DFT results

According to DFT-r2SCAN, AgCuZrSe3 (P2_1/m) has an EFG Vzz (Zr) of 2.86 ×10²¹ V/m², an EFG asymmetry (Zr) of 0.08, an absolute value of the nuclear quadrupole coupling constant of zirconium of 12.2 MHz and a highest nuclear quadrupole resonance frequency of zirconium of 3.64 MHz.
At the DFT-r2SCAN level, Na5PuS5 (C2/m) shows an energy above the ground-state hull of 71 meV per atom, a cohesive energy of 3.51 eV atom⁻¹, a mass per unit volume of 3.24 g cm⁻³ and a formation energy with SOC of -1.405 eV atom⁻¹.